Task: estimate the SCAN result for a Se_Br center in hexagonal As1 Br2 Rb1 Sn2 in P-6m2 (substituted fraction x = 1/8) (remark: doubtful: the moment doesn't fit the electron count, so bands are partly filled on this k-mesh).
Answer: net spin moment of the cell 0.584 μB and largest spin moment on one atom 0.058 μB

Task: estimate the PBE result for a v_Al (q = 0) center (site 3 of 3) in triclinic Al3 In2 Sb5 in P1 (supercell of 30 atoms).
Answer: net spin moment of the cell 1.005 μB and largest spin moment on one atom 0.077 μB

Task: estimate the LDA result for a Fe_Ga center in hexagonal Ga1 S1 Se1 Tl1 in P-6m2 (substituted fraction x = 1/8) (remark: doubtful: the moment doesn't fit the electron count, so bands are partly filled on this k-mesh).
Answer: net spin moment of the cell 3.223 μB and largest spin moment on one atom 2.817 μB

Task: estimate the PBE result for a Se_I center (4-fold site) in tetragonal I5 Pb2 Rb1 in I4/mcm (with 10% selenium).
Answer: net spin moment of the cell 1 μB and largest spin moment on one atom 0.318 μB

Q: What does PBEsol give for a neutral Nb vacancy (site 1 of 2) in Nb2VN3 in Pmn21 (24-atom cell) (remark: doubtful: the moment doesn't fit the electron count, so bands are partly filled on this k-mesh)?
A: The net spin moment of the cell is 1.207 μB and the largest spin moment on one atom is 0.489 μB.

Task: estimate the SCAN result for a Li_i (q = 0) center in antifluorite Na2Te (supercell of 24 atoms) (remark: doubtful).
Answer: net spin moment of the cell 0.202 μB and largest spin moment on one atom 0.013 μB

Q: What does r²SCAN+rVV10 give for a Sn_Ga center in a sheet of Al1 Ga1 O3 (substituted fraction x = 1/7) (remark: doubtful: the moment doesn't fit the electron count, so bands are partly filled on this k-mesh)?
A: The net spin moment of the cell is 0.778 μB and the largest spin moment on one atom is 0.136 μB.

Task: estimate the PBEsol result for a v_Br (q = 0) center (site 3 of 3) in monoclinic Br3 H2 K1 O1 in Pc (supercell of 28 atoms).
Answer: net spin moment of the cell 1 μB and largest spin moment on one atom 0.356 μB